DFT (r2SCAN) gives Pb2Cs3F9 (P-3m1) a states at Fermi level with spin-orbit coupling of 0.02 per eV per atom.

r2SCAN+rVV10 predicts that IrPdTe4 (P2/m) has a states at Fermi level with spin-orbit coupling of 0.33 per eV per atom.

DFT (r2SCAN) gives Sn2Ni2Y (I4/mmm) a states at Fermi level with spin-orbit coupling of 0.63 per eV per atom.

DFT (r2SCAN) gives Al2AuLa (Cmcm) a states at Fermi level with spin-orbit coupling of 0.22 per eV per atom.